Q: What does PET-OMat-S (machine-learned potential) give for Zr<sub>3</sub>La (#187)?
A: The stiffness matrix element C44 is 23.42 GPa, the VRH Poisson's ratio is 0.310, the polycrystalline longitudinal sound velocity is 3.832 km/s, the aggregate shear-wave velocity V<sub>S</sub> is 2.011 km/s and the Debye temperature (elastic) is 226.6 K.

Q: What does GFN1-xTB (tight binding) give for ordered GaP<sub>0.2</sub>As<sub>0.8</sub> (#119)?
A: The stiffness matrix element C44 is 38.70 GPa, the VRH Poisson's ratio is 0.276, the hardness (Vickers, empirical estimate) is 4.644 GPa, the polycrystalline longitudinal sound velocity is 4.571 km/s, the aggregate shear-wave velocity V<sub>S</sub> is 2.542 km/s and the Debye temperature (elastic) is 293.4 K.

Q: What does SevenNet-l3i5 (machine-learned potential) give for Cs2NiBr5 (I4mm)?
A: The stiffness matrix element C44 is 5.14 GPa, the VRH Poisson's ratio is 0.334, the polycrystalline longitudinal sound velocity is 2.040 km/s, the aggregate shear-wave velocity V<sub>S</sub> is 1.019 km/s and the Debye temperature (elastic) is 100.3 K.

Q: What does DFT-HSE06 give for Pt<sub>7</sub>Mn (#225) (remark: not the ground state)?
A: The stiffness matrix element C44 is 115.8 GPa, the maximum local spin moment is 4.419 Bohr magnetons, the VRH Poisson's ratio is 0.335, the polycrystalline longitudinal sound velocity is 4.357 km/s, the aggregate shear-wave velocity V<sub>S</sub> is 2.171 km/s and the Debye temperature (elastic) is 293.2 K.

Task: estimate the PET-OMAD-S (machine-learned potential) result for NaBSiS4 (I-4).
Answer: stiffness matrix element C44 15.17 GPa, VRH Poisson's ratio 0.333, polycrystalline longitudinal sound velocity 5.367 km/s, aggregate shear-wave velocity V<sub>S</sub> 2.684 km/s and Debye temperature (elastic) 330.4 K

Task: estimate the DFT-PBEsol result for InGaPBi (#156).
Answer: stiffness matrix element C44 19.05 GPa, VRH Poisson's ratio 0.300, polycrystalline longitudinal sound velocity 3.668 km/s, aggregate shear-wave velocity V<sub>S</sub> 1.961 km/s and Debye temperature (elastic) 214.0 K

Q: What does PET-OMat-S (machine-learned potential) give for Ga<sub>2</sub>Ir<sub>2</sub>YMg (#164)?
A: The stiffness matrix element C44 is 43.05 GPa, the VRH Poisson's ratio is 0.313, the polycrystalline longitudinal sound velocity is 4.102 km/s, the aggregate shear-wave velocity V<sub>S</sub> is 2.139 km/s and the Debye temperature (elastic) is 272.2 K.

Q: What does DFT-PBEsol give for PbNiRuCd (#216)?
A: The stiffness matrix element C44 is 62.71 GPa and the VRH Poisson's ratio is 0.409.

Q: What does PET-MAD-S 1.6 (machine-learned potential) give for BeCd3TeS3 (R3m)?
A: The stiffness matrix element C44 is 19.63 GPa, the VRH Poisson's ratio is 0.335, the polycrystalline longitudinal sound velocity is 4.233 km/s, the aggregate shear-wave velocity V<sub>S</sub> is 2.109 km/s and the Debye temperature (elastic) is 243.5 K.

Q: What does MACE-MPA-0 (machine-learned potential) give for GaTiB (#187)?
A: The stiffness matrix element C44 is 129.6 GPa, the VRH Poisson's ratio is 0.207, the polycrystalline longitudinal sound velocity is 7.176 km/s, the aggregate shear-wave velocity V<sub>S</sub> is 4.364 km/s and the Debye temperature (elastic) is 622.0 K.

Q: What does SevenNet-l3i5 (machine-learned potential) give for Ga<sub>5</sub>AlCo<sub>4</sub>Rh<sub>2</sub> (#139)?
A: The stiffness matrix element C44 is 67.31 GPa, the VRH Poisson's ratio is 0.392, the polycrystalline longitudinal sound velocity is 5.288 km/s, the aggregate shear-wave velocity V<sub>S</sub> is 2.229 km/s and the Debye temperature (elastic) is 322.0 K.

Task: estimate the PET-OMAD-S (machine-learned potential) result for ordered In<sub>0.2</sub>Ga<sub>0.8</sub>As (#82).
Answer: stiffness matrix element C44 43.77 GPa, VRH Poisson's ratio 0.270, hardness (Vickers, empirical estimate) 5.001 GPa, polycrystalline longitudinal sound velocity 4.418 km/s, aggregate shear-wave velocity V<sub>S</sub> 2.482 km/s and Debye temperature (elastic) 286.1 K

Task: estimate the PET-OMat-S (machine-learned potential) result for Al5Ni (P4/mmm).
Answer: stiffness matrix element C44 15.81 GPa, VRH Poisson's ratio 0.375, polycrystalline longitudinal sound velocity 5.879 km/s, aggregate shear-wave velocity V<sub>S</sub> 2.631 km/s and Debye temperature (elastic) 358.9 K

Task: estimate the SevenNet-l3i5 (machine-learned potential) result for TiNbN (#129).
Answer: stiffness matrix element C44 47.44 GPa, VRH Poisson's ratio 0.334, polycrystalline longitudinal sound velocity 6.514 km/s, aggregate shear-wave velocity V<sub>S</sub> 3.250 km/s and Debye temperature (elastic) 458.9 K

Task: estimate the DFT-HSE06 result for VSi2C3 (P3m1).
Answer: stiffness matrix element C44 -112.7 GPa and maximum local spin moment 0.848 Bohr magnetons

Task: estimate the PET-OMat-S (machine-learned potential) result for RuSi<sub>2</sub>Al<sub>6</sub> (#189).
Answer: stiffness matrix element C44 18.92 GPa, VRH Poisson's ratio 0.365, polycrystalline longitudinal sound velocity 6.038 km/s, aggregate shear-wave velocity V<sub>S</sub> 2.783 km/s and Debye temperature (elastic) 370.5 K